DFT results

When Ag2HgSnS2TeSe (space group Cm) is calculated with r²SCAN+D3(BJ), the enthalpy of mixing ΔH_mix from the Fmm2 end members Ag2HgSnS2Se2 and Ag2HgSnS2Te2 is -1.494 meV atom⁻¹.